{"compound": "H-covered 3C-SiC(001)-2×1", "system": "neutral B atom on C's site, 1.52 nm² cell", "method": "RPBE//r2SCAN+rVV10", "remark": "r2SCAN+rVV10 missed its lab check; a carrier lies partly on the slab's underside", "energy change on moving the substituent from the eighth atomic layer to the second (negative if favourable) [eV]": -0.36, "segregation energy from the eighth atomic layer to the fourth atomic layer (between the dimer rows) (negative if favourable) [eV]": 0.03, "segregation energy from the eighth atomic layer to the fourth atomic layer (under a dimer row) (negative if favourable) [eV]": 0.23, "segregation energy from the eighth atomic layer to the sixth atomic layer (negative if favourable) [eV]": 0.16}
{"compound": "(111) face of germanium capped with hydrogen atoms", "system": "neutral S atom on Ge's site, lateral cell area of 1.25 nm²", "method": "HSE06-D3(BJ)//r2SCAN+rVV10", "remark": "r2SCAN+rVV10 missed its lab check; includes a rearrangement of the surface", "energy change on moving the substituent from the eighth atomic layer to the second (negative if favourable) [eV]": -0.56, "E_seg(8→3) (negative = favourable) [eV]": -0.04, "energy of the substituent in layer 4 relative to layer 8 (negative if favourable) [eV]": 0.00}